DFT results

| Compound | Symmetry | System | Method | Remark | Result | observed |
|---|---|---|---|---|---|---|
| NbTe3 | - | point defect Ta_Nb in a sheet, 1 of 8 replaced | DFT-PBEsol | - | electronic DOS in a window of about ±0.4 eV centered on the Fermi energy 0.461 states/eV per atom | - |
| CoCuSn4 | - | (11-20) film, about 9 Å thick ({110} on the underlying cubic axes) | DFT-PBEsol | doubtful | electronic DOS in a window of about ±0.2 eV centered on the Fermi energy 0.416 states/eV per atom | - |
| Ca2AgAuAs2 | P-6m2 | (11-20) surface, 8.8 Å film | DFT (LDA) | doubtful: it includes the strain energy of another functional's geometry | E_surf 1.1 J/m² | - |
| Sc6Pb2S | P-3m1 | - | DFT (r2SCAN) | - | formation energy -0.7 eV atom⁻¹ | - |
| tetragonal ScHfGa6 | P4/mmm | neutral point defect V_Ga (next to 8 Ga, 2 Hf and 2 Sc), vs. pure elements, 32 atoms/cell | hybrid DFT (HSE06) | doubtful: it includes the strain energy of another functional's geometry | formation enthalpy 0.5 eV | - |
| Cs2Fe4Sb3P | Amm2 | - | AM05 | - | total magnetic moment per atom 0.3 μ_B/atom | - |
| monoclinic SrCa3Ag8 | C2 | - | DFT-PBEsol | - | formation energy -0.3 eV atom⁻¹ | - |
| tetragonal V4Mo3Co | P4/mmm | - | PBEsol+DMFT | - | maximum long-time d-shell magnetic moment in the paramagnetic phase 0.486 Bohr magnetons; largest instantaneous d-shell magnetic moment 1.868 Bohr magnetons | - |
| triclinic Au5GaSn4 | P1 | neutral point defect Sn_Au (site 5 of 5), supercell of 30 atoms | r2SCAN-L | - | electronic DOS in a window of about ±0.4 eV centered on the Fermi energy 0.397 states/eV per atom | - |
| rhombohedral ZnSn2Bi | R3m | - | sX-LDA | - | calculated bandgap 0.0 eV | - |
| monoclinic Ga2Al3O8 | C2/m | point defect N_O (site 1 of 3), 1 of 16 replaced | DFT (r2SCAN) | - | electronic DOS in a window of about ±0.4 eV centered on the Fermi energy 0.451 states/eV per atom | - |
| (100)-oriented tetragonal W2Mo surface | I4/mmm | 11.0 Å thick film | r2SCAN+SOC | - | E_vac − E_F 4.0 eV | - |
| stannite Cu2CdSnSe4 | I-42m | Ni substituting for Cu, 1 in 8 | hybrid DFT (HSE06) | doubtful: it includes the strain energy of another functional's geometry | substitution energy E_sub 0.1 eV | - |
| monoclinic Ag5Cu4 | C2/m | point defect Pt_Ag (site 2 of 3), 1 of 20 replaced | r2SCAN+rVV10 | doubtful: it includes the strain energy of another functional's geometry | substitution energy E_sub -0.5 eV | - |
| orthorhombic KIO3 | Pmn2_1 | - | DFT-PBEsol | - | calculated bandgap 2.0 eV | KIO3 (P1): optical gap = 4.02 eV (single crystal, 298 K, optical absorption edge) |
| (100)-oriented CrB-type NbB surface | - | 9.8 Å thick film | DFT-PBEsol | - | E_vac − E_F 4.0 eV | NbB (Cmcm): work function = 3.61 eV (298 K) |
| WC-type RuB | - | point defect Co_Ru, 1 of 18 replaced | DFT (r2SCAN) | - | electronic DOS in a window of about ±0.4 eV centered on the Fermi energy 0.301 states/eV per atom | - |
| BaMg2Ga6 | Immm | Sr substituting for Ba, 1 in 4 | DFT (r2SCAN) | - | electronic DOS in a window of about ±0.4 eV centered on the Fermi energy 0.296 states/eV per atom | - |
| (100)-oriented tetragonal Sc4FeCo3 surface | I4/mmm | 8.7 Å thick film | r2SCAN+rVV10 | doubtful | total magnetic moment per atom 0.4 μ_B/atom | - |
| (010)-oriented monoclinic In4GaPAs4 surface | Cm | 6.3 Å thick film | HISS | - | electron affinity χ 4.4 eV | - |
| Heusler FeCo2Ge | Fm-3m | point defect In_Ge, 1 of 8 replaced | vdW-DF-cx | - | electronic DOS in a window of about ±0.4 eV centered on the Fermi energy 1.109 states/eV per atom; spin polarization ratio near the Fermi energy -65.18 %; net spin magnetization integrated over the cell 43.82 Bohr magnetons; max. atomic spin moment m_s 2.814 Bohr magnetons | - |
| orthorhombic Rb8K4As3P | Imm2 | - | hybrid DFT (HSE06) | - | excess enthalpy over a mechanical mixture of P63/mmc Rb2KAs and P63/mmc Rb2KP 0.667 meV atom⁻¹ | - |
| Ta4TiWMo10 | Cmmm | - | DFT-PBEsol | - | K_0 255 GPa | - |
| orthorhombic Co2PtCu5 | Cmmm | neutral point defect Pt_Co (next to 2 Co, 8 Cu and 2 Pt), supercell of 32 atoms | DFT (r2SCAN) | - | electronic DOS in a window of about ±0.4 eV centered on the Fermi energy 0.508 states/eV per atom; spin polarization ratio near the Fermi energy -39.74 %; net spin magnetization integrated over the cell 13.93 Bohr magnetons; max. atomic spin moment m_s 2.008 Bohr magnetons | - |
| (100)-oriented tetragonal CoNi2Zn surface | I4/mmm | 7.1 Å thick film | DFT-PBEsol | - | E_surf 2.3 J/m² | - |
| tetragonal NbVCrCo | I4/mmm | - | DFT (r2SCAN) | doubtful: the reference from which the result counts may be unsound | excess enthalpy over a mechanical mixture of P4/mmm V2CrCo and P4/mmm Nb2CrCo -17.87 meV atom⁻¹ | - |
| tetragonal IrCo8 | I4/mmm | - | HSEsol | - | electronic DOS in a window of about ±0.2 eV centered on the Fermi energy 0.407 states/eV per atom; spin polarization ratio near the Fermi energy -50.91 %; max. atomic spin moment m_s 2.048 Bohr magnetons | - |
| SrIrSi | P213 | (001) surface, 9.7 Å film | r2SCAN+D3(BJ) | - | E_surf 1.3 J/m² | - |
| K3OBr | P4/mbm | (100) surface, 14.5 Å film | mBEEF | - | calculated bandgap 0.8 eV | - |
| monoclinic Ca3SnPb2Hg3O6Cl6 | Cm | - | DFT-PBEsol | - | calculated bandgap 2.3 eV | - |
| orthorhombic V2AuS4 | Imm2 | neutral point defect v_S (4-fold site), supercell of 35 atoms | DFT (r2SCAN) | doubtful | average nearest-neighbor outward relaxation at the defect site -0.449 Å; largest atomic shift in the host crystal 1.763 Å | - |
| ScAlO3 perovskite | Pnma | point defect Ni_Al, 1 of 8 replaced | hybrid DFT (HSE06) | - | substitution energy E_sub 5.6 eV | - |